We ran PBE on neutral interstitial Li in lead zirconate titanate 50/50 (Pb2ZrTiO6) (P4mm) (supercell size: 30 atoms) and found that its largest atomic shift in the host crystal is 0.840 Å.
When the (110) surface of CNZr2 (P4/mmm) (t_film = 4.7 Å) is calculated with WC (remark: doubtful: it includes the strain energy of another functional's geometry), the γ_surf is 1.80 J/m².
We ran PBE on Ti on the Sc site (site 1 of 2) in In2N5Sc3 (C2/m) (x_Ti = 11.1%) and found that its calculated largest spacing between adjacent energy levels near the Fermi level is 1.263 eV and its calculated occupied-unoccupied gap is 0.000 eV.
We ran vdW-DF-C09 on NbSi4Ti2W (Pmm2) and found that its electronic DOS in a window of about ±0.4 eV centered on the Fermi energy is 0.491 states/eV per atom.